{"formula": "Sr3LaMnCrO8", "sg": "Amm2", "xc": "r²SCAN+U", "RMS atomic displacement (Sr, a axis, 298 K) [Å]": 0.074, "r.m.s. amplitude of vibration of strontium parallel to the b axis at 298 K [Å]": 0.074, "Sr c-axis RMS displacement at 298 K [Å]": 0.064, "RMS atomic displacement (La, a axis, 298 K) [Å]": 0.071, "r.m.s. amplitude of vibration of lanthanum parallel to the b axis at 298 K [Å]": 0.074, "La c-axis RMS displacement at 298 K [Å]": 0.057}
{"formula": "orthorhombic calcium magnesium selenide (CaMg2Se3)", "sg": "Immm, no. 71", "xc": "r2SCAN", "RMS atomic displacement (Ca, a axis, 298 K) [Å]": 0.095, "r.m.s. amplitude of vibration of calcium parallel to the b axis at 298 K [Å]": 0.090, "Ca c-axis RMS displacement at 298 K [Å]": 0.099, "RMS atomic displacement (Mg, a axis, 298 K) [Å]": 0.108, "r.m.s. amplitude of vibration of magnesium parallel to the b axis at 298 K [Å]": 0.132, "Mg c-axis RMS displacement at 298 K [Å]": 0.107}
{"formula": "monoclinic Ba2Mn(PO4)2", "sg": "P21/c, no. 14", "xc": "r²SCAN+U", "RMS atomic displacement (Ba, a axis, 298 K) [Å]": 0.117, "r.m.s. amplitude of vibration of barium parallel to the b axis at 298 K [Å]": 0.107, "Ba c-axis RMS displacement at 298 K [Å]": 0.095, "RMS atomic displacement (Mn, a axis, 298 K) [Å]": 0.091, "r.m.s. amplitude of vibration of manganese parallel to the b axis at 298 K [Å]": 0.110, "Mn c-axis RMS displacement at 298 K [Å]": 0.092}
{"formula": "orthorhombic BiSbS3", "sg": "Pnma, no. 62", "xc": "r²SCAN+rVV10", "RMS atomic displacement (S, a axis, 298 K) [Å]": 0.138, "r.m.s. amplitude of vibration of sulfur parallel to the b axis at 298 K [Å]": 0.120, "S c-axis RMS displacement at 298 K [Å]": 0.133}
{"formula": "rhombohedral CaNi(CO3)2", "sg": "R-3, no. 148", "xc": "r²SCAN+U", "O c-axis RMS displacement at 298 K [Å]": 0.111, "rms displacement of O perpendicular to c at 298 K [Å]": 0.087}
{"formula": "BaSr3Sn2", "sg": "Pmc21", "xc": "r2SCAN", "RMS atomic displacement (Ba, a axis, 298 K) [Å]": 0.139, "r.m.s. amplitude of vibration of barium parallel to the b axis at 298 K [Å]": 0.134, "Ba c-axis RMS displacement at 298 K [Å]": 0.125, "RMS atomic displacement (Sr, a axis, 298 K) [Å]": 0.133, "r.m.s. amplitude of vibration of strontium parallel to the b axis at 298 K [Å]": 0.126, "Sr c-axis RMS displacement at 298 K [Å]": 0.140}
{"formula": "monoclinic ordered FeSe1.5S0.5", "sg": "Pm, no. 6", "xc": "r2SCAN", "RMS atomic displacement (Fe, a axis, 298 K) [Å]": 0.054, "r.m.s. amplitude of vibration of iron parallel to the b axis at 298 K [Å]": 0.057, "Fe c-axis RMS displacement at 298 K [Å]": 0.054, "RMS atomic displacement (Se, a axis, 298 K) [Å]": 0.058, "r.m.s. amplitude of vibration of selenium parallel to the b axis at 298 K [Å]": 0.059, "Se c-axis RMS displacement at 298 K [Å]": 0.056}
{"formula": "SrAg2Se2", "sg": "P-3m1", "xc": "r²SCAN+rVV10", "Ag c-axis RMS displacement at 298 K [Å]": 0.145, "rms displacement of Ag perpendicular to c at 298 K [Å]": 0.154, "Sr c-axis RMS displacement at 298 K [Å]": 0.110, "rms displacement of Sr perpendicular to c at 298 K [Å]": 0.105, "Se c-axis RMS displacement at 298 K [Å]": 0.106, "rms displacement of Se perpendicular to c at 298 K [Å]": 0.108}
{"formula": "Ba3Al5", "sg": "P63/mmc", "xc": "r2SCAN", "Ba c-axis RMS displacement at 298 K [Å]": 0.172, "rms displacement of Ba perpendicular to c at 298 K [Å]": 0.118, "Al c-axis RMS displacement at 298 K [Å]": 0.122, "rms displacement of Al perpendicular to c at 298 K [Å]": 0.120}
{"formula": "tetragonal GaGeMoO6", "sg": "P42nm, no. 102", "xc": "r²SCAN+U", "O c-axis RMS displacement at 298 K [Å]": 0.060, "rms displacement of O perpendicular to c at 298 K [Å]": 0.068}
{"formula": "orthorhombic calcium vanadium oxide (CaV2O5)", "sg": "Pmmn, no. 59", "xc": "r²SCAN+U", "RMS atomic displacement (O, a axis, 298 K) [Å]": 0.091, "r.m.s. amplitude of vibration of oxygen parallel to the b axis at 298 K [Å]": 0.084, "O c-axis RMS displacement at 298 K [Å]": 0.093}
{"formula": "SnSiF6", "sg": "C2/c", "xc": "r2SCAN", "RMS atomic displacement (F, a axis, 298 K) [Å]": 0.128, "r.m.s. amplitude of vibration of fluorine parallel to the b axis at 298 K [Å]": 0.138, "F c-axis RMS displacement at 298 K [Å]": 0.137}